monoclinic V2Ta3C5 (C2/m, No. 12) / DFT-r2SCAN / mean distance from the V site to its 6 nearest neighbours: 2.167 Å
monoclinic VPtPd2Si4 (Pm, No. 6) / DFT-PBE / mean distance from the V site to its 6 nearest neighbours: 2.481 Å
Ta3VN4O4 (Cm) / DFT-r2SCAN / mean distance from the V site to its 6 nearest neighbours: 1.994 Å
monoclinic Zr2WVN4 (Cm, No. 8) / DFT-r2SCAN / mean distance from the V site to its 6 nearest neighbours: 2.179 Å